{"compound": "IrLiS2", "space_group": "Pnma, No. 62", "method": "r2SCAN", "atomic volume [Å3/atom]": 15.1}
{"compound": "Na3KH4", "space_group": "R-3m, No. 166", "method": "HSE06", "theoretical E_gap [eV]": 4.55}
{"compound": "pyrite-type SiP2", "space_group": "Pa-3", "method": "r2SCAN", "transparency bandwidth above the lowest plasmon energy [eV]": 0.96, "width of the energy window where the principal components of Re ε differ in sign [eV]": 0.00, "metric chroma (C*)": 2, "lightness L*": 75, "CIELAB red–green component": 0.00, "b*": -2}
{"compound": "Al2Fe4VTa", "space_group": "P4/mmm, No. 123", "system": "temperature: 300", "method": "Boltzmann equation in PET-OMat (on a structure that the potential relaxed and DFT didn't)", "isotropic average of the lattice thermal conductivity κl at 300 K from MLP-based BTE calculations [W m⁻¹ K⁻¹]": 24.50, "lattice thermal conductivity along the most conductive direction at 300 K from the Boltzmann transport equation with a machine-learned potential [W m⁻¹ K⁻¹]": 26.30, "lowest principal lattice thermal conductivity (LTC) at 300 K from a phonon BTE calculation with a machine learning potential (MLP) [W m⁻¹ K⁻¹]": 20.8, "max/min LTC anisotropy at 300 K (MLIP-BTE)": 1.26, "mean phonon thermal conductivity κph at 300 K for isotopically pure material (Boltzmann transport, machine-learned force field) [W m⁻¹ K⁻¹]": 25.00, "average phonon linewidth-to-frequency ratio at 300 K from the Boltzmann transport equation with a machine-learned interatomic potential [%]": 0.3}
{"compound": "antiferroelectric NaCN", "space_group": "Pmmn", "method": "r2SCAN", "magnetic moment [μB per atom]": 0.00}
{"compound": "NbCsO2F2", "space_group": "P31m, No. 157", "method": "G0W0 with the Bethe-Salpeter equation (from r2SCAN)", "remark": "estimated for the indirect exciton, with the direct one at 4.30 eV", "theoretical optical band gap (G0W0-BSE) [eV]": 3.64}
{"compound": "BiLiCs2Br6", "space_group": "Fm-3m, No. 225", "method": "r2SCAN+rVV10", "formation energy [eV/atom]": -1.56}
{"compound": "Cd2GeSe4", "space_group": "I-4, No. 82", "method": "r2SCAN+rVV10", "total (electronic + ionic) dielectric constant": 10.4}
{"compound": "PtKAs", "space_group": "P213, No. 198", "method": "r2SCAN+rVV10", "mass per unit volume [g cm⁻³]": 6.97, "energy relative to competing phases [meV per atom]": -57, "crystal binding energy relative to isolated atoms [eV/atom]": 3.98, "DOS(EF) [per eV per atom]": 0.19}
{"compound": "Cu3RbBr4", "space_group": "R32, No. 155", "method": "r2SCAN+rVV10", "mass per unit volume [g cm⁻³]": 4.85, "crystal binding energy relative to isolated atoms [eV/atom]": 3.14}
{"compound": "BiCaO2Br", "space_group": "Cmcm, No. 63", "method": "HSE06", "total (electronic + ionic) dielectric constant": 19.2}
{"compound": "ZnHf2", "space_group": "I4/mmm, No. 139", "method": "PBEsol", "logarithmically averaged phonon energy ħω_log [meV]": 11.5, "London magnetic penetration depth of the defect-free crystal [nm]": 55, "superconducting coherence length in the clean limit [nm]": 666, "electron–phonon coupling constant times mean square phonon energy [meV²]": 89}
{"compound": "MgCu2-type W2Zr", "method": "r2SCAN", "mass per unit volume [g cm⁻³]": 13.71, "energy relative to competing phases [meV per atom]": -135, "crystal binding energy relative to isolated atoms [eV/atom]": 7.34, "DOS(EF) [per eV per atom]": 0.39, "observed": "density = 14.31 g/cm³ (Cu2Mg type)"}
{"compound": "GaKTe2", "space_group": "I-42d, No. 122", "method": "HSE06", "theoretical smallest valence-to-conduction band separation at the same k-point [eV]": 2.13}
{"compound": "MgB4O7", "space_group": "R-3, No. 148", "method": "HSE06", "theoretical smallest valence-to-conduction band separation at the same k-point [eV]": 7.55}
{"compound": "RbK2Au3As2", "space_group": "R-3m", "method": "r2SCAN+rVV10", "mass per unit volume [g cm⁻³]": 6.89, "energy relative to competing phases [meV per atom]": -14, "crystal binding energy relative to isolated atoms [eV/atom]": 3.09}
{"compound": "Bi6NiBr", "space_group": "Cm, No. 8", "method": "r2SCAN+rVV10", "spin polarization of the current (negative for minority spin) [%]": 0.0, "rms Fermi velocity [10⁵ m/s]": 4.54, "ħω_p (minimum over directions) [eV]": 0.92, "resistivity × mean free path (ρλ) [10⁻¹⁶ Ω m²]": 46.0, "ρλ along the best axis [10⁻¹⁶ Ω m²]": 18.2, "ρλ along the worst axis [10⁻¹⁶ Ω m²]": 234.7}
{"compound": "fluorite-type ScH2", "space_group": "Fm-3m", "method": "phonons alone in PBEsol, at 300 K", "electron mean free path λ (300 K) [nm]": 11.6}
{"compound": "LuOI", "space_group": "P4/nmm, No. 129", "method": "r2SCAN", "mass per unit volume [g cm⁻³]": 7.46, "energy relative to competing phases [meV per atom]": 8, "crystal binding energy relative to isolated atoms [eV/atom]": 5.72}
{"compound": "TiBeCs2O4", "space_group": "Imm2, No. 44", "method": "r2SCAN", "formation energy [eV/atom]": -2.59}
{"compound": "LiSbTe2", "space_group": "R-3m, No. 166", "method": "r2SCAN+rVV10", "atomic volume [Å3/atom]": 28.2}
{"compound": "Cs2BrClF8", "space_group": "Immm, No. 71", "method": "r2SCAN", "formation energy [eV/atom]": -1.66}
{"compound": "ZnSrSi", "space_group": "P63/mmc, No. 194", "method": "PBEsol", "atomic volume [Å3/atom]": 23.1}
{"compound": "MoVCsO6", "space_group": "Ima2, No. 46", "method": "r2SCAN, of the electrons alone, at long wavelengths", "index of refraction": 2.252, "optical anisotropy Δn": 0.326}